DFT-r2SCAN gives La$_{4}$Ni$_{3}$Rh [Pmm2] a bulk modulus of 61 GPa.

r2SCAN+rVV10 predicts that Hf$_{2}$TiO$_{6}$ [P4$_{2}$/mnm] has a volume of 12 Å³/atom.

DFT-r2SCAN predicts that CaZr$_{2}$Ir$_{2}$ [I4/mmm] has a density of 10.12 g/cm³, an energy above competing phases of 164 meV/atom, a cohesive energy of 6.16 eV/atom and a states at Fermi level of 0.64 per eV per atom.

DFT-r2SCAN predicts that hexagonal ZnTe(10$\bar{1}$0) [P6$_{3}$mc] has a surface energy of 0.3 J/m2. Experimentally, ZnTe (F-43m) has a surface energy of 0.56 J/m² ((110) face, fracture energy, fracture experiments).